formula  case  theory  remark  result
Ba/W co-substituted Pca2₁ Hf0.5Zr0.5O2 (Ba on 6.25% of cation sites, W on 6.25% of cation sites)  zero external stress, one Hf14Zr14Ba2W2O64 SQS supercell, one domain, index 1 for the long axis and 3 for the polar axis, pointing along P relative to fluorite  r²SCAN  not checked against measurements  piezoelectric modulus e33 -2.25 C/m2; piezoelectric modulus e31 -3.55 C/m2; piezoelectric modulus e32 -2.33 C/m2; piezoelectric modulus e15 -0.59 C/m2; piezoelectric modulus e24 0.65 C/m2
(Li, Zr)-codoped w-GaN with Li on 8.33% and Zr on 16.7% of cation sites  single-domain, fully relaxed Ga36Zr8Li4N48 supercell, one special quasi-random structure  r2SCAN+rVV10  not checked against measurements  piezoelectric modulus e33 1.77 C/m2; piezoelectric modulus e31 -0.43 C/m2; piezoelectric modulus e15 -0.31 C/m2; e31,f piezoelectric coefficient of a substrate-clamped film -1.18 C/m2
Sr/Mo co-substituted Pca2₁ HfO2 (Sr on 6.25% of cation sites, Mo on 6.25% of cation sites)  zero external stress, one Hf28Sr2Mo2O64 SQS supercell, one domain, index 1 for the long axis and 3 for the polar axis, pointing along P relative to fluorite  GGA-PBEsol  not checked against measurements  piezoelectric modulus e33 -1.69 C/m2; piezoelectric modulus e31 -2.37 C/m2; piezoelectric modulus e32 -1.69 C/m2; piezoelectric modulus e15 -0.29 C/m2; piezoelectric modulus e24 0.73 C/m2
polar orthorhombic ZrO2 (space group Pca2_1) with 6.25% of the cations replaced by La and 3.12% of the anions replaced by Cl  zero external stress, one Zr30La2O62Cl2 SQS supercell, one domain, index 1 for the long axis and 3 for the polar axis, pointing along P relative to fluorite  GGA-PBEsol  not checked against measurements  piezoelectric modulus e33 -1.80 C/m2; piezoelectric modulus e31 -1.66 C/m2; piezoelectric modulus e32 -1.82 C/m2; piezoelectric modulus e15 -0.25 C/m2; piezoelectric modulus e24 0.69 C/m2